Computed values

## AuLiNa₂Se₂ in Ibam
an independent-particle absorption spectrum (r2SCAN, shifted to HSE06's gap) results
independent-particle electronic dielectric constant: 4.75
Abbe value: 12.9
polarization-dependent absorption edge shift: 0.18 eV
calculated optical absorption edge minus bandgap: 0.60 eV

## LaBa₂Cl₇ in C2/c
r2SCAN+rVV10 results
calculated electronic band gap: 4.05 eV

## MgSb₂Te₄ in R3̄m
rev-vdW-DF2 results
enthalpy of formation: -0.32 eV per atom

## Nb₆CO₂ in P3̄1m
anisotropic Eliashberg theory in PBEsol results
Tc obtained by solving the anisotropic Eliashberg equations: 4.4 K

## antimony sulfochloride in Pna2₁
DFT-HSE06 results
calculated electronic band gap: 2.40 eV

## rhombohedral cesium germanium bromide, gap: G0W0, wavelength: 1550, thickness: 500
r2SCAN+rVV10 with independent particles and G0W0's gap, at long wavelengths results
long-wavelength refractive index (IPA): 2.15
independent-particle birefringence Δn in the long-wavelength limit: 0.022

## TiHgBaSe₄ in Ama2
DFT-HSE06 results
calculated minimum direct energy gap: 2.76 eV

## TlTbLi₂ in Fm3̄m, temperature: 300, doping: 20
scattering in proportion to the density of states in r2SCAN with spin-orbit coupling results
Seebeck coefficient at 300 K and an electron concentration of 10²⁰ cm⁻³ with a scattering rate proportional to the density of states: 8 μV K⁻¹
Seebeck coefficient at 300 K and a hole concentration of 10²⁰ cm⁻³ (scattering rate proportional to the DOS): 12 μV K⁻¹